Within TPSS, Hf₂SnGeO₈ (Immm, #71) (remark: doubtful: it includes the strain energy of another functional's geometry) is found to have an energy of mixing from HfGeO4 and HfSnO4 in the Cmmm structure of 4.828 meV/atom.